Calculated properties

Formula	System	Theory	Specific surface energy [J/m^2]
CuAl2-type AgIn₂	(110)-oriented surface, top layer half a plane of In, then In	r2SCAN	0.57